Calculated properties

Within DFT (r2SCAN), rock-salt baria (space group #225) (-1% biaxial strain in the (001) plane) is found to have a calculated band gap of 2.3 eV. Experiment gives unstrained BaO (rocksalt, Fm-3m) a band gap of 4.0 eV.